{"compound": "4H-silicon carbide", "system": "Pd(Si), 4H polytype, charge 0, spin 1, on the hexagonal site of Si, about Cs symmetry, nucleus: C with 4 Si at 1.88 to 1.89 Å, 4.75 Å from the atom with the most spin, mean of 6 alike", "method": "r2SCAN on HSE06 geometries", "remark": "the ground state is unsure; in a test radical the isotropic part was over 25% off the all-electron value", "A_iso(¹³C) [MHz]": 6.18, "dipolar part of the ¹³C hyperfine interaction, (A∥ − A_iso)/2 [MHz]": 1.06}